bare Co(0001) slab, Cl atom (in Cl2Ti; bonded to Ti, and to Co of the surface; one of 2 alike) of the adsorbed product of the step TiCl3* → TiCl2* + Cl* (earlier: TiCl4 dissociates at its bond to Cl), adsorbed at a surface density of 1.19 × 10¹⁴ per cm² / r2SCAN+rVV10 (remark: the product may have lower forms) / bond length d(Cl-Ti): 2.29 Å / Cl–Co bond length to the surface: 2.58 Å / height above the topmost non-hydrogen atom of the adsorbate-free surface: 2.7 Å